Crystal, Space group, Case, Theory, Remark, Result
GePtSiTi (010) surface, Pmc2₁, 13.1 Å film, r²SCAN, -, DOS near E_F (about ±0.2 eV) 0.617 states/eV per atom
Ni2GeSi, P21, "(100) surface, 9.2 Å film", LDA, -, DOS near E_F (about ±0.2 eV) 0.392 states/eV per atom
MgSSeZn, P3m1, "antimony atom occupying a sulfur lattice site (next to 4 Zn), 1 in 12", LDA, "doubtful: the moment doesn't fit the electron count, so bands are partly filled on this k-mesh", total magnetization of the cell 0.556 Bohr magnetons; largest single-site spin moment (m_max) 0.125 Bohr magnetons
PbSnTe₂ (110) surface, P4/mmm, 9.7 Å film, HSE06@PBE, -, E_vac − E_VBM 4.37 eV